Computed values

When the N knock-on in cubic BN (F-43m, #216) (PKA coordinated by 4 B, 184-atom supercell, 0 K, recoil direction [-0.2 -1 -0.57], 29° from the direction to a bonded neighbor, impact parameter 0.8 Å with the B atom 1.4 Å ahead, single trajectory, PKA energy 35.7 eV) is calculated with HSE06 on r2SCAN geometries (remark: not checked against measurements), the excess potential energy ΔE_pot over the pristine lattice at the trajectory's highest-energy snapshot is 29.78 eV.